According to r²SCAN+rVV10, the reaction SiH4(g) + H* → SiH3* + H2(g) (exchange with a surface group; the molecule's Si atom gives one of its own H atoms to the leaving group, and takes the surface's) at a surface Si atom on H-passivated Si(001)-(2×1) with −3.0% biaxial in-plane strain (surface supercell of 2.22 nm²) (remark: not checked against measurements) has an adsorption energy before reaction, E(adsorbed) − E(separated) of -0.14 eV, an E_rxn (separated products vs. separated reactants) of -0.16 eV, a reaction energy to the adsorbed product state, referenced to the separated reactants, before desorption of -0.20 eV and a desorption energy of the gaseous product of 0.04 eV.